First-principles data

[a collision-limit estimate on CCSD(T)//PBE0-D3(BJ)] the gas-phase reaction Ti(OMe)4 → Ti(OMe)3 + OMe (remark: not checked against measurements): log10 of an upper bound on the high-pressure rate constant in s⁻¹ at 200 °C = -23.1, log10 of an upper bound on the high-pressure rate constant in s⁻¹ at 300 °C = -15.5, log10 of an upper bound on the high-pressure rate constant in s⁻¹ at 400 °C = -10.0
[PBEsol on r2SCAN geometries] W on Ru's site in amorphous Ru80P20, mean over sites (remark: not checked against measurements; a learned potential made the glass): substitutional energy with respect to bulk tungsten and bulk ruthenium = -0.43 eV
[PBE0-D3(BJ)//ωB97X-D3(BJ)] gaseous [GaI3]2, name: gallium triiodide dimer: vertical IE = 8.70 eV
[PBEsol on HSE06 geometries] HfSiO4 [I41/amd], P_Si, charge 0, spin 1/2, about C2 symmetry, nucleus: Hf with 8 O at 2.11 to 2.28 Å, 3.72 Å from the atom with the most spin, mean of 2 alike (remark: this charge is never the stable one): ∫(ρ↑ − ρ↓) dV over the atom's Voronoi cell = 0.008 electrons